GaCo₅Y₅ [Cmcm]; r²SCAN; magnetic moment per atom 0.00 μB/atom